When the (11-20) surface of Pt2NiGe4 (R-3m) (3.9 Å film) is calculated with r2SCAN, the density of states within about 0.2 eV of the Fermi level is 0.582 states/eV per atom.

We ran MACE-MPA-0 (machine-learned potential) on Mo₄CrTaC₄ (P2/m) and found that its bulk modulus is 270 GPa.

We ran MACE-MPA-0 (machine-learned potential) on ZnCd₂MgO₄ (Cmmm) (remark: doubtful: the cell and its end members may not have kept one structure) and found that its energy of mixing from Cd3ZnO4 and Mg3ZnO4 in the Cmmm structure is 82.61 meV/atom.

When ScSbO₃ (R3m) is calculated with HSE06+BSE, the refractive index at 589 nm with excitons is 2.256.

When PtNi2Cu3Al6 (I4mm) is calculated with PBEsol, the lattice constant a is 4.178 Å and the lattice constant c is 17.51 Å.

When an Ag(Ir) center in Ni₂IrLa (R3m) (1 in 8) is calculated with rev-vdW-DF2, the density of states within about 0.4 eV of the Fermi level is 0.872 states/eV per atom.

When a neutral S vacancy (site 5 of 6) in Cd2Hg3ZnS6 (P3m1) (48-atom cell) is calculated with DD-r2SCANH, the calculated widest gap near the Fermi level is 1.528 eV and the calculated gap between filled and empty levels is 1.528 eV.

We ran PET-OMAD-S (machine-learned potential) on In₂Al₃NAs₃Sb (Cm) and found that its volume is 22.5 Å³/atom.